Computed values

amorphous multicomponent oxide with In, Ga and Zn cations in a mole ratio of 1:1:2, Ga atom (bonded to 4 O; 3.03 Å from the defect) at an O vacancy (charge +2; the missing O was bonded to 2 In and 2 Zn; nearest metals Zn at 1.7 Å, In at 2.6 Å, Ga at 3.0 Å, Zn at 3.1 Å and Zn at 3.2 Å) by LAK on r2SCAN geometries (remark: such values missed their lab check; a learned potential made the glass; includes a lasting rearrangement of the glass) → gallium-71 quadrupolar coupling C_Q 12.6 MHz
F⁻-mediated splitting of Si(CH3)(NH2)2-NHSiH3 (SiCN model cluster) at its Si–N bond under aqueous conditions, with 3 extra explicit water molecules and 1 M etchant, via an associative route by PBE0-D3(BJ)/SMD//B3LYP-D4 (remark: this method missed its lab check) → relative Gibbs energy of the pre-reactive complex (25 °C, separated reactants as zero) 19.2 kJ mol⁻¹, Gibbs free energy of the first transition state (Si-F bond formation) relative to the separated reactants at 25 °C 71.1 kJ mol⁻¹, Gibbs free energy of the first intermediate (adduct) relative to the separated reactants at 25 °C 58.8 kJ mol⁻¹, Gibbs energy ΔG of transition state 2 (transfer of hydrogen) relative to the infinitely separated reactants at 25 °C 84.0 kJ mol⁻¹, ΔG(separated reactants → adduct Int2) at 25 °C 80.3 kJ mol⁻¹, Gibbs free energy of the product complex relative to the separated reactants at 25 °C 53.3 kJ mol⁻¹
Cu_2 adsorbed on the (2×2) O(hcp)/Ru(0001) surface at 0.25 ML O coverage, lowest total energy among the structures sampled, no cluster-surface reaction by RPBE (remark: the same calculation in r2SCAN+rVV10 missed its lab check) → binding energy per atom relative to isolated adatoms (positive = bound) 0.06 eV, adatom detachment energy (one atom, final state an isolated adatom) 0.12 eV, formation energy per metal atom (reference: bulk metal) 0.67 eV, average energy per atom needed to remove all atoms of the cluster from the surface to vacuum as free atoms 2.37 eV
gas-phase dissociative electron attachment e⁻ + SiCpF3 → SiF3 + Cp⁻ by ωB97M-V//ωB97X-D3(BJ) (remark: not checked against measurements) → thermodynamic energy threshold E_thr at 0 K 1.76 eV
amorphous multicomponent oxide with In, Ga and Zn cations in a mole ratio of 2:1:3, In atom (bonded to 6 O; 3.89 Å from the defect) at an O vacancy holding two H (charge 0; as two H on metals; the missing O was bonded to 1 In, 1 Ga and 2 Zn; nearest metals Ga at 1.9 Å, Zn at 2.1 Å, Zn at 2.1 Å, In at 2.4 Å and Zn at 3.3 Å) by r2SCAN (remark: such values missed their lab check, which had only other elements; a learned potential made the glass) → ¹¹⁵In nuclear quadrupole coupling constant (C_Q) -268 MHz, asymmetry parameter η of the electric field gradient tensor 0.86
abstraction reaction SiF4 + SiH3 → SiF3 + SiH3F in the gas phase by transition-state theory with Eckart tunneling on PW6B95-D3(BJ)//ωB97X-D3(BJ) → log10 k at 100 °C (high-pressure limit, k in cm³ molecule⁻¹ s⁻¹) -27.8, log10 k at 200 °C (high-pressure limit, k in cm³ molecule⁻¹ s⁻¹) -24.5, log10 k at 300 °C (high-pressure limit, k in cm³ molecule⁻¹ s⁻¹) -22.3, log10 k at 400 °C (high-pressure limit, k in cm³ molecule⁻¹ s⁻¹) -20.8
SiH(NMe2)3 adsorbed on bare CoSi2(111), ending in a Si-Co-Si trilayer, coverage 0.91 per nm², intact by r2SCAN+rVV10 (remark: at best metastable, as a reacted form is lower in r2SCAN+rVV10) → deformation energy of the surface 0.15 eV, molecular deformation energy on adsorption 0.97 eV, interaction energy between the distorted adsorbate and distorted surface -2.51 eV, nonlocal correlation contribution to the adsorption energy (dispersion) -0.81 eV
bare W(110), Ge atom (in GeH; bonded to H, and to 4 W of the surface) of reacted GeH4 (split into GeH (on W) and 3 × H (on W)), coverage 0.88 per nm² by RPBE ΔSCF on r2SCAN+rVV10 geometries (remark: not checked against measurements; a 3p hole stands in for the 3d one; other products may be lower) → Ge 3d5/2 binding energy shift relative to Ge bonded to 4 H in gas-phase GeH4, with the work function of the adsorbate-free surface added -3.52 eV
the gas-phase ligand exchange Pt(CH3)2(cod) + SiH2Cl2 → Pt(CH3)(cod)Cl + SiH2ClCH3, cod: 1,5-cyclooctadiene by PBE0-D3(BJ)//ωB97X-D3(BJ) (remark: not checked against measurements) → ΔH_rxn at 298 K -37.4 kJ mol⁻¹
molecular H2 at an interstitial site in a-In-Zn-O (In:Zn atomic ratio 1:2), Fermi level at the CBM, referenced to gas-phase H2 by DD-PBE0 (remark: a learned potential made the glass; not checked against measurements) → formation energy SD across sites bordering voids (H2 undissociated, charge state 0) 0.14 eV
IGZO (space group P2/m), O_i-Al_Zn pair, Ga and Zn ordered in rows, charge +1, C1 symmetry, local vibrational mode: the 3rd highest of 4 by r2SCAN (remark: may lie within the host's longitudinal optical band) → mode kinetic energy fraction on the defect Al 0.07
zinc-blende GaAs (space group F-43m), interstitial Ti, in its lowest form at each charge by r2SCAN → relaxation volume (charge state +1, electron reservoir at the VBM) 13.6 Å³, relaxation volume of the defect with charge +1, electron chemical potential at the CBM 31.3 Å³, strain derivative of the defect formation energy, dE_f/dε, for biaxial tension in the (001) plane, q = +1, EF at the VBM -70 meV/%, strain derivative of the defect formation energy under uniaxial tension along [110], charge state +1, Fermi level at the VBM -35 meV/%